- beta-N₄Si₃ (P6₃/m), Si-O pair (Si_N–Oᵢ), charge 0, spin 1/2, on the N site with 3 Si at a mean 1.74 Å, about C1 symmetry, nucleus: Si with 4 N at 1.72 to 1.82 Å, 3.0 Å from the atom with the most spin: HSE06 (remark: this charge is never the stable one) site spin magnetisation (Voronoi-cell integration) 0.009 electrons, s-orbital spin population in the atom's PAW sphere 0.002 electrons, spin-up minus spin-down p occupation in the atom's PAW sphere 0.001 electrons, d-projected spin magnetization within the atom's PAW sphere 0.001 electrons
- O₄SiZr (I4₁/amd), O-site N (NO), charge 0, spin 1/2, about Cs symmetry, nucleus: Si with 3 O at 1.62 Å and 1 N at 1.71 Å, 1.71 Å from the atom with the most spin: HSE06 site spin magnetisation (Voronoi-cell integration) 0.014 electrons, s-orbital spin population in the atom's PAW sphere -0.004 electrons, spin-up minus spin-down p occupation in the atom's PAW sphere -0.005 electrons, d-projected spin magnetization within the atom's PAW sphere 0.009 electrons
- diamond cubic Si (Fd3̄m), Ge-N pair (GeSi–NSi), charge 0, spin 1/2, about C3v symmetry, nucleus: Si with 4 Si at 2.35 to 2.36 Å, 5.86 Å from the atom with the most spin, mean of 3 alike: r²SCAN on HSE06 geometries (remark: sensitive to the k-mesh) site spin magnetisation (Voronoi-cell integration) 0.020 electrons
- 4H-SiC (P63mc), Ti on Si's site next to a vacancy of Si, 4H polytype, charge -2, spin 1, on the hexagonal site of Si and the quasi-cubic site of Si, about Cs symmetry, nucleus: Si with 4 C at 1.83 to 1.91 Å, 1.83 Å from the atom with the most spin, mean of 2 alike, the 3rd highest in isotropic coupling's size of 3 such: r²SCAN on HSE06 geometries site spin magnetisation (Voronoi-cell integration) 0.008 electrons
- α-Al₂O₃ (R3̄c), Al-site Sn (SnAl), charge 0, spin 1/2, about C3 symmetry, nucleus: Sn with 6 O at 2.07 to 2.21 Å, part of the defect and with the most spin: PBEsol on HSE06 geometries (remark: this charge is never the stable one) site spin magnetisation (Voronoi-cell integration) 0.365 electrons
- rutile SnO2 (P42/mnm), vacancy of O next to a vacancy of Sn, charge -1, spin 1/2, about C1 symmetry, nucleus: Sn with 6 O at 2.02 to 2.08 Å, 2.07 Å from the atom with the most spin: HSE06 site spin magnetisation (Voronoi-cell integration) -0.007 electrons, s-orbital spin population in the atom's PAW sphere -0.005 electrons, spin-up minus spin-down p occupation in the atom's PAW sphere -0.008 electrons, d-projected spin magnetization within the atom's PAW sphere -0.001 electrons, f-electron spin density integrated over the atomic PAW sphere 0.003 electrons
- indium gallium zinc oxide (InGaZnO₄) (P2/m), Hf-vacancy pair (HfIn–VZn), Ga and Zn ordered in rows, charge 0, spin 1/2, on the In site with 6 O at a mean 2.19 Å, about C1 symmetry, nucleus: Hf with 7 O at 2.00 to 2.44 Å, part of the defect, 4.31 Å from the atom with the most spin: DD-PBE0 on HSE06 geometries (remark: this charge is never the stable one) site spin magnetisation (Voronoi-cell integration) 0.000 electrons
- hafnon (HfO₄Si), Hf vacancy (VHf), charge -3, spin 1/2, about Cs symmetry, nucleus: Hf with 8 O at 2.11 to 2.26 Å, 4.56 Å from the atom with the most spin: HSE06 (remark: this charge is never the stable one) site spin magnetisation (Voronoi-cell integration) -0.001 electrons, d-projected spin magnetization within the atom's PAW sphere -0.001 electrons
- monoclinic HfO₂, La-H pair (La_Hf–Hᵢ), charge -1, spin 1/2, about C1 symmetry, nucleus: Hf with 7 O at 2.04 to 2.24 Å, 5.64 Å from the atom with the most spin: DD-PBE0 on HSE06 geometries (remark: this charge is never the stable one) site spin magnetisation (Voronoi-cell integration) 0.008 electrons
- alpha-quartz SiO2 (P3221), Cu on Si's site, charge +1, spin 2, about C2 symmetry, nucleus: Cu with 4 O at 1.74 to 1.99 Å, part of the defect and with the most spin: PBEsol on HSE06 geometries (remark: a lower, rearranged state exists) site spin magnetisation (Voronoi-cell integration) 0.989 electrons
- zinc-blende AsGa (F4̄3m), vacancy-vacancy pair (VAs–VGa), charge +1, spin 1/2, about Cs symmetry, nucleus: Ga with 4 As at 2.44 to 2.50 Å, 5.91 Å from the atom with the most spin, mean of 2 alike: PBEsol on HSE06 geometries (remark: sensitive to the k-mesh) site spin magnetisation (Voronoi-cell integration) 0.021 electrons
- diamond-cubic Ge, vacancy-vacancy pair (VGe–VGe), at the measured lattice, charge -1, spin 1/2, about Cs symmetry, nucleus: Ge with 3 Ge at 2.47 to 2.49 Å, 4.39 Å from the atom with the most spin: PBEsol on HSE06 geometries (remark: this charge is never the stable one; another electronic state than HSE06's; may be spin-contaminated) site spin magnetisation (Voronoi-cell integration) 0.000 electrons
- HfZrO4 (Pc), Cu on Hf's site, polar orthorhombic phase, Hf and Zr in alternate (001) planes, charge -2, spin 1/2, about C1 symmetry, nucleus: Hf with 7 O at 2.04 to 2.30 Å, 3.65 Å from the atom with the most spin: PBEsol on HSE06 geometries site spin magnetisation (Voronoi-cell integration) 0.003 electrons
- zinc-blende Si₀.₅Ge₀.₅, Si vacancy (VSi), an ordered alloy, charge +1, spin 1/2, about C3v symmetry, nucleus: Si with 4 Ge at 2.40 to 2.41 Å, 6.11 Å from the atom with the most spin, mean of 3 alike: PBEsol on HSE06 geometries (remark: sensitive to the k-mesh) site spin magnetisation (Voronoi-cell integration) 0.017 electrons
- sinoite (N₂OSi₂), C-vacancy pair (CN–VO), charge +2, spin 1/2, about C1 symmetry, nucleus: Si with 1 O at 1.62 Å and 3 N at 1.71 to 1.74 Å, 4.46 Å from the atom with the most spin: PBEsol on HSE06 geometries site spin magnetisation (Voronoi-cell integration) 0.004 electrons
- cubic O₃Y₂, Y vacancy (VY), charge +2, spin 3/2, on the Y site with 6 O at a mean 2.28 Å, about C2 symmetry, nucleus: Y with 6 O at 2.22 to 2.32 Å, 2.29 Å from the atom with the most spin, mean of 2 alike: r²SCAN on HSE06 geometries (remark: the state is in doubt; the ground state is unsure) site spin magnetisation (Voronoi-cell integration) -0.011 electrons
- cubic InP (F4̄3m), P vacancy (VP), charge +2, spin 1/2, about C3v symmetry, nucleus: In with 4 P at 2.55 to 2.59 Å, 3.99 Å from the atom with the most spin, mean of 3 alike: PBEsol on HSE06 geometries (remark: this charge is never the stable one) site spin magnetisation (Voronoi-cell integration) 0.005 electrons